Simulation summary

crystal; space group; system; method; result
La4AsPTe2; Pmm2; -3% biaxial strain in the (001) plane, other dimensions held; PET-MAD-S 1.6 (machine-learned potential); "ΔE vs. the undeformed cell 24.83 meV atom⁻¹; average in-plane stress (σ_xx + σ_yy)/2 (tensile > 0) -4.600 GPa"
Y3Sc3AsS5; Cm; -; r²SCAN+rVV10; heat of formation -2.2 eV/atom